Simulation summary

## amorphous In-Ga-O with In:Ga = 2:1, In atom (bonded to 6 O; to 5 O without the defect; 2.71 Å from the defect) at interstitial H (charge -1; as a hydroxyl; nearest metals In at 2.5 Å, In at 2.7 Å, In at 2.7 Å, In at 2.7 Å and In at 2.8 Å)
r2SCAN meta-GGA results
remark: not checked against measurements; a learned potential made the glass; metals trap two of the electrons, and in HSE06 such forms are almost never as stable as charge +1; includes a lasting rearrangement of the glass; without the cell's charged background, about 0.2 eV higher per unit of positive charge; with the core hole its sign may differ
initial-state In 1s core-level shift (CLS) from the mean In binding energy in the defect-free film: 0.04 eV
initial-state indium 1s core-electron binding energy minus that of the same atom without the defect: -0.32 eV

## freestanding ZrO2 membrane with (112) faces and 8 cation layers, derived from the tetragonal P42/nmc polymorph, indexed on a 3.6 × 3.6 × 5.2 Å cell, with 1 × (O added as a peroxide) on each face per 37 Å² cell
HSE06 on r²SCAN+rVV10 geometries results
remark: not checked against measurements; the bare film is only metastable
E_ads per O bound as peroxide (vs. bare film + O2, negative if favorable): -0.229 eV
change in ionization potential relative to the bare film (from the bulk VBM, averaged over both surfaces): 0.38 eV

## bare NiSi(010), in the setting Pnma, whose b is the shortest axis, C atom (bonded to 3 F, and to Si of the surface) of intact adsorbed CF3, coverage 0.89 per nm²
r²SCAN+rVV10 results
remark: the thin slab distorts; the surface is metastable, as it has a lower form; at best metastable, as a reacted form is lower
smallest bonded C–F distance: 1.35 angstrom
C-F bond length (max): 1.36 angstrom
adsorbate–surface C–Si bond length: 1.96 angstrom
height h above the top non-H atom of the adsorbate-free slab: 1.9 angstrom

## fluorinated m-HfO2(-111) at a coverage of 18.3 F atoms nm⁻², C atom (bonded to 3 H and C; C-C 1.53 Å; one of 3 alike) of intact adsorbed Hf(NEtMe)4, coverage 0.76 per nm²
PBEsol ΔSCF on r²SCAN+rVV10 geometries results
remark: not checked against measurements; the surface is metastable, as it has a lower form; a bond of the surface opens
C 1s BE shift referenced to C attached to 3 H and one C in TEMAHf vapor: 0.81 eV

## 3C-silicon carbide in F-43m, substitutional boron impurity at the silicon site next to antisite carbon on the silicon sublattice (B_Si–C_Si), 3C polytype, charge +1, Cs symmetry, atom: the defect's B, with 3 C as neighbours
r2SCAN meta-GGA results
remark: the structure may be metastable in r2SCAN
on-site force constant along the stiffest axis (all other atoms fixed): 22.9 eV/Å²
on-site force constant along the intermediate principal axis (all other atoms fixed): 22.6 eV/Å²
on-site IFC (softest axis, other atoms fixed): 14.5 eV/Å²

## diamond-cubic germanium, tin substitutional next to a hydrogen interstitial defect (Sn_Ge–H_i), at the measured lattice, charge 0, spin 1/2, about C3v symmetry, nucleus: Ge with 4 Ge at 2.45 to 2.46 Å, 9.14 Å from the atom with the most spin, mean of 3 alike
DD-PBE0 on HSE06 geometries results
remark: this charge is never the stable one; sensitive to the k-mesh; the isotropic part lacks core polarization
isotropic hyperfine coupling A_iso of the ⁷³Ge nucleus: -3.28 MHz
uniaxial part (A∥ − A_iso)/2 of the Ge-73 hyperfine tensor: -0.42 MHz

## dissociation of adsorbed N2H4 into 2 adsorbed NH2 on Ir(111) at a Cl precoverage of 7.8 nm⁻², lateral cell area: 1.03 nm²
harmonic transition-state theory on optB88-vdW//rev-vdW-DF2 results
remark: the same calculation in rev-vdW-DF2 missed its lab check on clean surfaces' barriers; the search may have missed a lower arrangement of the layer; any barrier to entering the layer is left out; the saddle is mainly another motion than the bond's breaking
log10(reaction probability per collision from the gas) at 300 °C, site blocking by the layer ignored: 0.0

## rutile germania, substitutional aluminum impurity at the germanium site next to a substitutional gallium impurity at the germanium site (Al_Ge–Ga_Ge), charge 0, spin 1, about Cs symmetry, nucleus: O with 3 Ge at 1.89 to 1.90 Å, 4.91 Å from the atom with the most spin, mean of 2 alike
HSE06 hybrid DFT results
a_iso(¹⁷O): -2.07 MHz
electron–nuclear dipolar coupling constant T for ¹⁷O (A∥ = A_iso + 2T): -2.85 MHz
¹⁷O NQCC: 7.72 MHz
asymmetry parameter η: 0.17
atomic spin population (Voronoi partitioning): 0.029 electrons
net s-electron spin within the atom's projector augmented-wave sphere: 0.001 electrons